First-principles data

r²SCAN run on amorphous In-Ga-Zn-O (In:Ga:Zn = 4:1:1), O atom (bonded to 2 In and 1 Ga; 2.92 Å from the defect) at an O vacancy with one H 4.1 Å away (charge -1; as H on metal; the missing O was bonded to 3 In and 1 Ga; the metals nearest to the vacant site are In at 1.6 Å, In at 1.7 Å, In at 2.5 Å, In at 3.3 Å and In at 3.4 Å) (remark: not checked against measurements; a learned potential made the glass; it may ionize in a larger cell; metals trap two of the electrons, and in HSE06 such forms are almost never as stable as charge +1; without the cell's charged background, about 0.2 eV higher per unit of positive charge; with the core hole its sign may differ) finished: initial-state O 1s core-level binding energy shift relative to the O average in the defect-free film = 0.20 eV, change in the atom's initial-state O 1s binding energy on introducing the defect = 0.10 eV